DFT results

## Ta3VMn2Os2 (I4mm, no. 107)
MACE-MPA-0 (machine-learned potential) results
G_VRH: 98.30 GPa
isotropic Young's modulus in the Voigt–Reuss–Hill (VRH) scheme: 262.7 GPa
highest Γ-point phonon frequency of the simulation cell: 259.5 1/cm
ΔH_mix relative to Ta2MnOs (P4/mmm) and V2MnOs (P4/mmm): 22.73 meV per atom
isotropic Poisson ratio (VRH): 0.337
longitudinal sound velocity vl (polycrystalline): 5.098 km s⁻¹

## Cd2Zn2Se3Te (C2, no. 5)
PBEsol results
G_VRH: 20.29 GPa
isotropic Young's modulus in the Voigt–Reuss–Hill (VRH) scheme: 54.15 GPa
isotropic Poisson ratio (VRH): 0.335

## FeCo2Pt5Ni2 (P4/mmm, no. 123)
EAM (force field) results
G_VRH: 60.40 GPa
isotropic Young's modulus in the Voigt–Reuss–Hill (VRH) scheme: 166.1 GPa
elastic constant C11: 322.2 GPa
elastic constant C12: 157.2 GPa
elastic constant C13: 201.0 GPa
elastic constant C33: 241.0 GPa

## Zr4VMo5Ir2 (Amm2, no. 38)
PET-OMAD-S (machine-learned potential) results
G_VRH: 60.14 GPa
isotropic Young's modulus in the Voigt–Reuss–Hill (VRH) scheme: 163.2 GPa
highest Γ-point phonon frequency of the simulation cell: 315.7 1/cm
ΔH_mix relative to Zr2V3Ir (P63/mmc) and Zr2Mo3Ir (P63/mmc): -12.91 meV per atom
isotropic Poisson ratio (VRH): 0.357
longitudinal sound velocity vl (polycrystalline): 5.104 km s⁻¹

## Pd4Cu3InSn (Cm, no. 8)
PET-MAD-S 1.6 (machine-learned potential) results
G_VRH: 32.14 GPa
isotropic Young's modulus in the Voigt–Reuss–Hill (VRH) scheme: 88.88 GPa
highest Γ-point phonon frequency of the simulation cell: 196.2 1/cm
ΔH_mix relative to Pd4Cu3Sn2 (C2/m) and Pd4Cu3In2 (C2/m): -1.380 meV per atom
isotropic Poisson ratio (VRH): 0.383
longitudinal sound velocity vl (polycrystalline): 4.016 km s⁻¹

## Li2MgCoF6 (R3, no. 146)
PBEsol results
G_VRH: 37.93 GPa
isotropic Young's modulus in the Voigt–Reuss–Hill (VRH) scheme: 97.88 GPa
elastic constant C11: 129.5 GPa
elastic constant C12: 54.20 GPa
elastic constant C13: 52.11 GPa
elastic constant C33: 124.6 GPa

## YLuTa2O8 (C2, no. 5)
SevenNet-l3i5 (machine-learned potential) results
G_VRH: 68.42 GPa
isotropic Young's modulus in the Voigt–Reuss–Hill (VRH) scheme: 178.4 GPa
isotropic Poisson ratio (VRH): 0.304

## MnIr5 (P2/m)
PET-OMat-S (machine-learned potential) results
G_VRH: 177.4 GPa
isotropic Young's modulus in the Voigt–Reuss–Hill (VRH) scheme: 424.4 GPa
isotropic Poisson ratio (VRH): 0.196
longitudinal sound velocity vl (polycrystalline): 4.873 km s⁻¹
transverse wave speed cT in a polycrystalline solid: 2.997 km s⁻¹
Debye temperature (elastic): 406.3 K